Calculated properties

a mean-field microkinetic model on rev-vdW-DF2 (worse than guessing on published processes) predicts that thermal ALD of Cu on Cu(111) from Cu(acac)2, then O2 (doses: 10 Pa for 2 s then 100 Pa for 10 s, with 5 s purges, acac: acetylacetonate) (remark: this model missed its lab check; the growth of metal is probably false, as such processes give oxides; the precursor already loosens a ligand as it lands; the model has no sink for the precursor's carbon, so any that stays limits growth; saturation is unsure, as dense layers rebuild the surface; self-limited growth) has a net Cu growth per cycle (100 °C) of 2.9 atoms/nm², a net Cu growth per cycle (200 °C) of 3.5 atoms/nm² and a net Cu growth per cycle (300 °C) of 9.6 atoms/nm².